Q: What does r2SCAN+rVV10 give for an N atom (in C10H24N3O3W; bonded to C and W; one of 2 alike) of the adsorbed product of the step O-W(NtBu)2(NMe2)* + O3 → O-W(NtBu)2(NMeCH2-OOOH)* (earlier: W(NtBu)2(NMe2)2 binds at O-H and loses NMe2 as HNMe2) on α-cristobalite SiO2 (101) with silanol number αOH = 4.9 nm⁻² (single silanols) (areal coverage of 0.61 per square nanometer) (remark: the product may have lower forms)?
A: The internuclear distance of the nitrogen-carbon bond is 1.44 angstrom, the internuclear distance of the nitrogen-tungsten bond is 1.74 angstrom and the height relative to the topmost heavy atom of the surface before adsorption is 2.3 angstrom.